Computed values

r²SCAN+rVV10 predicts that Bi₈La₇Ba in Fm3̄m has a ΔHf of -1.2 eV per atom.

PBE gives ZrInS₂ in R3̄m a ΔHf of -1.1 eV per atom.

r²SCAN predicts that Co₂NpU in P2₁3 has a ΔHf of 0.0 eV per atom.

r²SCAN gives NaAg2Cl3 in I4/mmm a ΔHf of -1.1 eV per atom.

r²SCAN gives NaTiO(PO4) in P21/c a ΔHf of -2.8 eV per atom.

r²SCAN+rVV10 gives BiSr₂TlS₄ in P2/c a ΔHf of -1.5 eV per atom.

r²SCAN gives InYLa₂ in P4/mmm a ΔHf of -0.4 eV per atom.

r²SCAN predicts that La3RhIr2Sn3 in P-62m has a ΔHf of -0.9 eV per atom.